{"compound": "Co2PtNi", "space_group": "I4/mmm", "system": "neutral Ni-on-Pt antisite, 36-atom cell", "method": "r²SCAN+rVV10", "DOS within ~0.4 eV of EF [states/eV per atom]": 0.813, "electron spin polarization in an energy window around EF [%]": -65.83, "M_tot per cell [μB]": 46.03, "maximum atom-resolved spin moment [μB]": 2.092}
{"compound": "Hf3NbPt4Ge4", "space_group": "Pm", "method": "MACE-MPA-0 (machine-learned potential)", "aggregate shear-wave velocity VS [km/s]": 2.273, "Debye temperature from elastic constants [K]": 296.7}
{"compound": "Pt2NiCu5", "space_group": "R3m", "method": "DFT (r2SCAN)", "a [Å]": 2.653, "c-axis length [Å]": 49.74, "ρ_calc [g/cm^3]": 12.60, "nearest-neighbor distance averaged over all atoms [Å]": 2.530, "smallest interatomic separation [Å]": 2.482}
{"compound": "HfZrCo2Ni2In2", "space_group": "P-4m2", "method": "HSE12s", "magnetic moment per atom [μB/atom]": 0.6}